DFT results

At the PBEsol ΔSCF on r2SCAN+rVV10 geometries level, a C atom (bonded to 3 H and C) of intact adsorbed EtSH on bare Si(100), with buckled dimers (p(2×2)) (coverage 0.85 per nm²) (remark: its lab check passed, but had no case like this; at best metastable, as a reacted form is lower) shows a core-level C 1s binding energy (from the vacuum level of the adsorbate-free surface, calibrated to one measured line) of 290.41 eV.
According to scalar-relativistic r2SCAN, a two-atom system of uncharged Ar and Rh in free space (lowest electronic state found, unrestricted calculation) (remark: spin-contaminated, so the true ground state's may differ) has a net number of unpaired spins (2.4 Å apart) of 1.